Calculations on AgCrGe2O6 [C2/c] with PBE+U yield a lattice constant a of 10.21 angstrom, a b of 9.103 angstrom, a c of 5.602 angstrom and a conventional unit cell angle β of 108.0 °.

With PET-OMat-S+D3(BJ) (machine-learned potential), we obtain for SnZrS<sub>4</sub> [P3m1, No. 156] a V/N of 22 Å^3/atom.

Calculations on HgZnSeTe [R3m, No. 160] with LDA (remark: without LO-TO splitting) yield an ω<sub>max</sub>(Γ) of 182 cm^-1.

With PBEsol, we obtain for Ta<sub>2</sub>WC<sub>3</sub> [C2/m, No. 12] (uniaxial strain ε = -1.2% along [010]) a V/N of 11 Å^3/atom.

Calculations on HfO2 [I41/amd] with r2SCAN yield a total energy with respect to the rutile-type structure of 366.5 meV/atom.

With rigid-ion Morse (force field), we obtain for CaZnO2 [R3m] (R3m order with 38% unlike pairs) a G<sub>Hill</sub> of 64.22 GPa, an E<sub>VRH</sub> of 167.3 GPa, a max. Γ phonon freq. (computed cell) of 682.7 cm^-1, an energy relative to the R-3m ordering with 25% unlike pairs of 1.771 meV/atom, a VRH Poisson's ratio of 0.303 and a longitudinal sound velocity v<sub>l</sub> (polycrystalline) of 6.693 km/s.

With PBE, we obtain for TiPtSi [Pnma, No. 62] a B<sub>0</sub> of 189 GPa.

Calculations on Y<sub>2</sub>Sc<sub>3</sub>N<sub>5</sub> [C2/m, No. 12] with r2SCAN (remark: doubtful: it includes the strain energy of another functional's geometry) yield a formation energy per atom of -2.1 eV per atom.

With r2SCAN, we obtain for RuCoIrSi6 [Imm2] a density of states within about 0.2 eV of the Fermi energy of 0.288 states/eV per atom.

Calculations on Sc<sub>2</sub>In<sub>2</sub>AlN<sub>5</sub> [R3m, No. 160] (uniaxial strain ε = -1.5% along [0001]) with PBEsol yield a V/N of 11 Å^3/atom.

Calculations on a freestanding sheet of As<sub>2</sub>Se<sub>3</sub> (+1.6% equibiaxial in-plane strain) with PBEsol yield an ionization potential (IP) of 5.3 eV.

Calculations on 6H-SiC [P63mc] (+2% biaxial strain in the (10-10) plane) with LDA yield a theoretical energy gap of 1.7 eV. When unstrained SiC (6H, P63mc) is measured, the band gap is 3.05 eV.

With LDA, we obtain for Al<sub>3</sub>As<sub>2</sub>Sb [P3m1, No. 156] (biaxial ε<sub>∥</sub> = -0.5%, (0001) plane) a directionally averaged hole effective mass (harmonic mean) of 0.279 m0, an E<sub>strained</sub> − E<sub>unstrained</sub> of 0.625 meV/atom and an average in-plane stress (σ<sub>xx</sub> + σ<sub>yy</sub>)/2 (tensile > 0) of -0.761 GPa.

Calculations on Si<sub>2</sub>Mo<sub>2</sub>CN [Cmmm, No. 65] with PBEsol yield a density of states within about 0.2 eV of the Fermi energy of 0.551 states/eV per atom.

With PBE, we obtain for CsAlH<sub>4</sub> [Pnma, No. 62] a formation energy per atom of -0.2 eV per atom. When CsAlH4 (phase not stated) is measured, the formation enthalpy is -164.8 kJ/mol (single crystal).

Calculations on HfSSe [C2/m, No. 12] (+2.4% shear deformation between [010] and [100]) with HSE06@PBE yield a theoretical minimum vertical band gap of 1.187 eV.